DFT results

We ran SevenNet-l3i5 (machine-learned potential) on ordered Ga0.5Al0.5N (space group Cm, monoclinic) (Cm ordering, 50% unlike pairs) and found that its mean atomic volume is 11.2 Å3/atom.